r2SCAN+rVV10 predicts that Gd-doped polar orthorhombic HfO2 (Pca2₁) with Gd on 6.25% of cation sites and charge-compensating vacancies on 1.56% of O sites (on a (001) polar-phase template at +2% epitaxial strain, in its own energetically favored orientation, one Hf30Gd2O63 quasirandom configuration) has an ECN(Gd) of 6.4, a mean Gd bond length of 2.303 Å, an ECN(Hf) of 6.5, a mean Hf bond length of 2.135 Å, an ECN(O) of 3.3 and a mean O bond length of 2.141 Å. r2SCAN+rVV10 predicts that Gd-substituted Pbca Hf0.5Zr0.5O2 (antipolar orthorhombic), Gd/(all cations) = 12.5%, compensating O vacancy site fraction = 3.12% (on a (001) polar-phase template at 0% epitaxial strain, in its own energetically favored orientation, one Hf14Zr14Gd4O62 quasirandom configuration) has an ECN(Gd) of 6.7, a mean Gd bond length of 2.318 Å, an ECN(Hf) of 6.6, a mean Hf bond length of 2.127 Å, an ECN(Zr) of 6.6 and a mean Zr bond length of 2.145 Å.